Calculations on LiAc3Mn2O9 [P-3m1, #164] with r2SCAN+U yield a net moment of 0.00 μB per atom.
Calculations on Sr4GeTeBr2 [P2/m] with r2SCAN + SOC yield a r2SCAN gap with the coupling of 0.25 eV.
With r²SCAN, we obtain for HfPdPtAu [I-4m2] a volume of 16.6 Å³ per atom.
Calculations on FeCo [Cmmm, #65] with r²SCAN yield a net moment of 2.35 μB per atom. As measured, FeCo (phase not stated) has a saturation moment per atom of 2.4 μB (293 K).
Calculations on RaSrGa4O8 [Imm2, #44] with r2SCAN + SOC yield a valence spin splitting of 1 meV and a conduction spin splitting of 0.00 meV.
With r²SCAN, we obtain for Ti4Ge2CN [P-3m1, #164] a volume of 13.0 Å³ per atom.
With r²SCAN, we obtain for Ba5CaMg4 [P4/mmm, #123] a shear modulus of 10.2 GPa, a Young's modulus of 25.1 GPa, a Poisson ratio of 0.22, a density of 3.07 g/cm³, a hydrostatic bulk modulus of 15.1 GPa and a universal anisotropy index of 1.5.
Calculations on Cu2Cd3P10 [R3m] with r²SCAN yield an energy above hull of 1 meV/atom, a cohesive energy of 3.18 eV/atom and a density of 4.43 g/cm³.
Calculations on CsFeBr4 [Pnma, #62] with r2SCAN+U+rVV10 yield a mean Bader charge (Cs) of 0.88 e, a mean Bader charge (Fe) of 1.42 e and a mean Bader charge (Br) of -0.57 e.
Calculations on C2H3N3O5SZn2 [Pnma, #62] with r2SCAN + SOC yield a valence spin splitting of 0.00 meV, a valence spin splitting coefficient α of 0.00 eV Å, a conduction spin splitting of 0.00 meV and a conduction spin splitting coefficient α of 0.00 eV Å.
Calculations on CoPd6Ag [P4/mmm] with r²SCAN yield a mean Bader charge (Co) of 0.63 e, a mean Bader charge (Pd) of -0.13 e and a mean Bader charge (Ag) of 0.15 e.
With r²SCAN, we obtain for VCrIrSi [F-43m, #216] a net moment of 0.00 μB per atom.